Computed values

When a neutral Ni vacancy (next to 2 Au and 6 Sn) in InAuNiSn (space group P3m1) (36-atom cell, from the pure elements) is calculated with MACE-MPA-0 (machine-learned potential), the formation energy is 0.68 eV.

When LaRuSi2 (space group P21/m) is calculated with HSE12s, the density of states within about 0.4 eV of the Fermi level is 0.317 states/eV per atom.

When a neutral Mo-on-Nb antisite (site 2 of 3) in Nb3W3Mo (space group Cm) (28-atom cell) is calculated with r²SCAN, the mean outward shift of the defect site's first shell of neighbours is -0.015 Å and the largest shift of a host atom is 0.033 Å.

We ran HISS+SOC on the (100) surface of monoclinic Zn3Ni2Hf2 (space group C2/m) (8.2 Å thick film) (remark: doubtful: it includes the strain energy of another functional's geometry) and found that its surface energy is 2.07 J/m².

When Pu4SeS3 (space group Pm-3m) is calculated with r²SCAN, the density of states within about 0.4 eV of the Fermi level is 1.165 states/eV per atom, the spin polarisation near the Fermi level is 77.73 % and the largest spin moment on one atom is 5.096 μB.

We ran r²SCAN on the (10-10) surface of trigonal Al3CoRu2 (space group P-3m1) (10.8 Å thick film) and found that its surface energy is 2.89 J/m².

When Fe substituting for Mn in a sheet of MnS2 (25% Fe) is calculated with r2SCAN+rVV10, the net spin moment of the cell is 10.91 μB and the largest spin moment on one atom is 3.024 μB.

When Mo replacing Mn (Mo(Mn)) in L12 Ni3Mn (1 of 8 replaced) is calculated with PBEsol, the density of states within about 0.4 eV of the Fermi level is 1.049 states/eV per atom, the spin polarisation near the Fermi level is 18.29 %, the net spin moment of the cell is 31.34 μB and the largest spin moment on one atom is 3.174 μB.

When the (001) surface of Mn2Pd6Ag (space group C2/m) (7.8 Å film) is calculated with r2SCAN+rVV10 (remark: not the ground state), the work function is 4.78 eV.

When Au replacing Ag (Au(Ag)) (next to 8 Ag and 4 Al) in monoclinic AlAg3 (space group C2/c) (1 of 24 replaced) is calculated with r2SCAN+SOC (remark: doubtful: it includes the strain energy of another functional's geometry), the substitution energy is -0.47 eV.

When Ba replacing Sr (Ba(Sr)) in trigonal Pd2LaSrAs2 (space group P-3m1) (1 of 4 replaced) is calculated with HSE06 (remark: doubtful: it includes the strain energy of another functional's geometry), the substitution energy is 0.06 eV.

We ran HSE12 on I replacing Te (I(Te)) in tetragonal Al2Se2Te (space group I4_1md) (1 of 8 replaced) and found that its calculated widest gap near the Fermi level is 2.029 eV, its calculated gap between filled and empty levels is 1.098 eV, its net spin moment of the cell is 1 μB and its largest spin moment on one atom is 0.121 μB.

When La7LuSi8O28 (space group P1) is calculated with r²SCAN, the hole mass (harmonic mean over directions) is 2.532 m_e, the highest zone-centre vibration of the computed cell is 998.3 cm⁻¹ and the energy of mixing from Lu2Si2O7 and La2Si2O7 in the P43212 structure is 9.114 meV/atom.

We ran HSE06 on a (100)-oriented film of CaRbSb (≈11 Å thick, Ca → Ba substitution at the outermost Ca sites) and found that its ionization energy is 2.67 eV.

When CdHg3S2TeSe (space group Amm2) is calculated with r²SCAN, the mean distance from Se to its 4 nearest neighbours is 2.691 Å.

We ran PET-MAD-S 1.6 (machine-learned potential) on the (110) surface of tetragonal Rh2TaHf3 (space group P4/mmm) (6.9 Å thick film) and found that its surface energy is 2.07 J/m².

When a neutral vacancy on the F sublattice (V(F)) (site 1 of 2) in tetragonal AuBa2Te2F2 (space group P-4m2) (pure-element reservoirs, 28-atom supercell) is calculated with r²SCAN, the formation energy is 4.66 eV.

We ran r²SCAN on orthorhombic Zn2Fe (space group Cmcm) and found that its magnetic moment is 0.85 μB per atom.

We ran r²SCAN on S replacing O (S(O)) in rhombohedral SnCrO2 (space group R-3m) (1 of 14 replaced) and found that its density of states within about 0.4 eV of the Fermi level is 0.122 states/eV per atom, its spin polarisation near the Fermi level is 2.56 %, its net spin moment of the cell is 20.7 μB and its largest spin moment on one atom is 2.623 μB.

When a neutral K interstitial in K4CdBr6 (space group R-3c) (44-atom cell) is calculated with HSE06, the calculated widest gap near the Fermi level is 3.245 eV, the calculated gap between filled and empty levels is 0.891 eV, the net spin moment of the cell is 1 μB and the largest spin moment on one atom is 0.329 μB.

We ran rev-vdW-DF2 on Pb replacing Sb (Pb(Sb)) (site 3 of 3) in orthorhombic Ni3La4Sb8 (space group Fmm2) (1 of 16 replaced) and found that its density of states within about 0.4 eV of the Fermi level is 0.583 states/eV per atom.

When Zr3Hf3Ge2P (space group P-62m) is calculated with r²SCAN, the formation energy is -0.94 eV per atom.

When cubic InCoIrHf (space group F-43m) is calculated with r²SCAN, the density of states within about 0.2 eV of the Fermi level is 0.300 states/eV per atom, the mean Fermi velocity is 5.126 10⁵ m/s, the spin polarisation near the Fermi level is 77.83 % and the largest spin moment on one atom is 1.334 μB.

We ran MACE-MPA-0 (machine-learned potential) on Br replacing O (Br(O)) (4-fold site) in tetragonal Ti4O5 (space group I4/m) (1 of 20 replaced) and found that its substitution energy is 5.14 eV.